DFT results

formula & space group & theory & result \\
\hline
BaUHfS6 & #163 & r²SCAN+rVV10 & number of electrons in occupied 3p states per S atom 4.6; centre of gravity of the occupied S 3p states with respect to the top of the valence band -1.70 eV \\
Ca2PtAuAl4 & #38 & r2SCAN & number of electrons in occupied 5d states per Pt atom 9.1; centre of gravity of the occupied Pt 5d states with respect to the Fermi energy -4.09 eV; number of electrons in occupied 5d states per Au atom 9.6; centre of gravity of the occupied Au 5d states with respect to the Fermi energy -5.89 eV; number of electrons in occupied 3p states per Al atom 2.5; centre of gravity of the occupied Al 3p states with respect to the Fermi energy -2.95 eV \\
In3Ga3Bi & #148 & r2SCAN & number of electrons in occupied 5s states per In atom 1.3; centre of gravity of the occupied In 5s states with respect to the Fermi energy -4.52 eV; number of electrons in occupied 5p states per In atom 1.6; centre of gravity of the occupied In 5p states with respect to the Fermi energy -3.77 eV; number of electrons in occupied 4s states per Ga atom 1.3; centre of gravity of the occupied Ga 4s states with respect to the Fermi energy -5.43 eV \\
HfMnZn17 & #160 & r2SCAN & number of electrons in occupied 5d states per Hf atom 4.0; centre of gravity of the occupied Hf 5d states with respect to the Fermi energy -2.11 eV; number of electrons in occupied 3d states per Mn atom 5.6; centre of gravity of the occupied Mn 3d states with respect to the Fermi energy -3.60 eV; number of electrons in occupied 3d states per Zn atom 10; centre of gravity of the occupied Zn 3d states with respect to the Fermi energy -8.02 eV \\
Cu8Zn2Si & #12 & r2SCAN & number of electrons in occupied 3d states per Cu atom 9.8; centre of gravity of the occupied Cu 3d states with respect to the Fermi energy -3.38 eV; number of electrons in occupied 3d states per Zn atom 10; centre of gravity of the occupied Zn 3d states with respect to the Fermi energy -7.78 eV; number of electrons in occupied 3p states per Si atom 3.5; centre of gravity of the occupied Si 3p states with respect to the Fermi energy -4.49 eV \\
Ag3Zn4 & #139 & r2SCAN & number of electrons in occupied 4d states per Ag atom 9.9; centre of gravity of the occupied Ag 4d states with respect to the Fermi energy -5.22 eV; number of electrons in occupied 3d states per Zn atom 10; centre of gravity of the occupied Zn 3d states with respect to the Fermi energy -7.88 eV \\
Ba3Cu17AgP6 & #12 & r2SCAN & number of electrons in occupied 3p states per P atom 4.4; centre of gravity of the occupied P 3p states with respect to the Fermi energy -3.59 eV \\
black phosphorus & #64 & r²SCAN+rVV10 & number of electrons in occupied 3p states per P atom 3.3; centre of gravity of the occupied P 3p states with respect to the Fermi energy -5.14 eV \\
LaY6Te8 & #225 & r²SCAN+rVV10 & number of electrons in occupied 5p states per Te atom 4.5; centre of gravity of the occupied Te 5p states with respect to the Fermi energy -4.13 eV \\
Y3Rh9Sn3B2 & #189 & r2SCAN & number of electrons in occupied 4d states per Y atom 2.0; centre of gravity of the occupied Y 4d states with respect to the Fermi energy -2.87 eV; number of electrons in occupied 4d states per Rh atom 8.4; centre of gravity of the occupied Rh 4d states with respect to the Fermi energy -2.65 eV; number of electrons in occupied 5s states per Sn atom 1.2; centre of gravity of the occupied Sn 5s states with respect to the Fermi energy -8.53 eV \\
hexagonal tungsten mononitride & #187 & r2SCAN & number of electrons in occupied 5d states per W atom 4.3; centre of gravity of the occupied W 5d states with respect to the Fermi energy -5.04 eV; number of electrons in occupied 2p states per N atom 4.1; centre of gravity of the occupied N 2p states with respect to the Fermi energy -7.49 eV \\
Na2RaSnS4 & I-42m & r²SCAN+rVV10 & number of electrons in occupied 5s states per Sn atom 1.1; centre of gravity of the occupied Sn 5s states with respect to the top of the valence band -7.69 eV; number of electrons in occupied 5p states per Sn atom 2.0; number of electrons in occupied 3p states per S atom 5.0; centre of gravity of the occupied S 3p states with respect to the top of the valence band -1.24 eV \\
Mg3SeS2 & #71 & r2SCAN & number of electrons in occupied 4p states per Se atom 5.4; centre of gravity of the occupied Se 4p states with respect to the top of the valence band -1.99 eV; number of electrons in occupied 3p states per S atom 5.5; centre of gravity of the occupied S 3p states with respect to the top of the valence band -2.33 eV \\
Y2RuAlC & #123 & r2SCAN & number of electrons in occupied 4d states per Y atom 2.1; centre of gravity of the occupied Y 4d states with respect to the Fermi energy -2.56 eV; number of electrons in occupied 4d states per Ru atom 7.0; centre of gravity of the occupied Ru 4d states with respect to the Fermi energy -2.66 eV; number of electrons in occupied 3p states per Al atom 2.2; centre of gravity of the occupied Al 3p states with respect to the Fermi energy -2.10 eV \\
CsFePuCl6 & #5 & r²SCAN+U & number of electrons in occupied 5p states per Cs atom 6.0; centre of gravity of the occupied Cs 5p states with respect to the top of the valence band -7.49 eV; number of electrons in occupied 3d states per Fe atom 6.2; centre of gravity of the occupied Fe 3d states with respect to the top of the valence band -3.87 eV; number of electrons in occupied 6d states per Pu atom 1.7; number of electrons in occupied 5f states per Pu atom 5.2 \\
ZrTiAs2 & #187 & r2SCAN & number of electrons in occupied 4d states per Zr atom 3.1; centre of gravity of the occupied Zr 4d states with respect to the Fermi energy -3.04 eV; number of electrons in occupied 3d states per Ti atom 2.9; centre of gravity of the occupied Ti 3d states with respect to the Fermi energy -2.50 eV; number of electrons in occupied 4s states per As atom 1.5; centre of gravity of the occupied As 4s states with respect to the Fermi energy -11.69 eV \\
YRh2Sn4 & #62 & r2SCAN & number of electrons in occupied 4d states per Y atom 2.3; centre of gravity of the occupied Y 4d states with respect to the Fermi energy -2.88 eV; number of electrons in occupied 4d states per Rh atom 8.5; centre of gravity of the occupied Rh 4d states with respect to the Fermi energy -2.85 eV; number of electrons in occupied 5s states per Sn atom 1.4; centre of gravity of the occupied Sn 5s states with respect to the Fermi energy -7.96 eV \\
C40H24N2Ni2O10 & P-1 & r²SCAN+rVV10 & number of electrons in occupied 2p states per C atom 2.6; centre of gravity of the occupied C 2p states with respect to the top of the valence band -5.14 eV; number of electrons in occupied 2p states per O atom 4.7; centre of gravity of the occupied O 2p states with respect to the top of the valence band -3.91 eV \\
FeZr3F15 & #167 & r²SCAN+U & number of electrons in occupied 3d states per Fe atom 5.5; centre of gravity of the occupied Fe 3d states with respect to the top of the valence band -4.78 eV; number of electrons in occupied 4d states per Zr atom 1.4; centre of gravity of the occupied Zr 4d states with respect to the top of the valence band -3.63 eV; number of electrons in occupied 2p states per F atom 5.6; centre of gravity of the occupied F 2p states with respect to the top of the valence band -2.03 eV \\
K2NaCo(CN)6 & #14 & r2SCAN & number of electrons in occupied 2p states per N atom 3.7; centre of gravity of the occupied N 2p states with respect to the top of the valence band -1.95 eV \\
BaPdPtAl & #160 & r2SCAN & number of electrons in occupied 5p states per Ba atom 6.0; centre of gravity of the occupied Ba 5p states with respect to the Fermi energy -13.60 eV; number of electrons in occupied 4d states per Pd atom 9.5; centre of gravity of the occupied Pd 4d states with respect to the Fermi energy -3.02 eV; number of electrons in occupied 5d states per Pt atom 9.2; centre of gravity of the occupied Pt 5d states with respect to the Fermi energy -3.20 eV \\
Pd15PtIn4 & #123 & r2SCAN & number of electrons in occupied 4d states per Pd atom 9.3; centre of gravity of the occupied Pd 4d states with respect to the Fermi energy -2.50 eV; number of electrons in occupied 5d states per Pt atom 9.0; centre of gravity of the occupied Pt 5d states with respect to the Fermi energy -2.69 eV; number of electrons in occupied 5s states per In atom 1.1; centre of gravity of the occupied In 5s states with respect to the Fermi energy -6.07 eV \\
Ni9Al2Sn & #123 & r2SCAN & number of electrons in occupied 3d states per Ni atom 8.9; centre of gravity of the occupied Ni 3d states with respect to the Fermi energy -1.99 eV; number of electrons in occupied 3p states per Al atom 2.4; centre of gravity of the occupied Al 3p states with respect to the Fermi energy -4.32 eV; number of electrons in occupied 5s states per Sn atom 1.5; centre of gravity of the occupied Sn 5s states with respect to the Fermi energy -8.55 eV \\
Gd7LuO12 & #24 & r2SCAN & number of electrons in occupied 4f states per Lu atom 14; centre of gravity of the occupied Lu 4f states with respect to the top of the valence band -1.56 eV; number of electrons in occupied 2p states per O atom 4.9; centre of gravity of the occupied O 2p states with respect to the top of the valence band -1.63 eV \\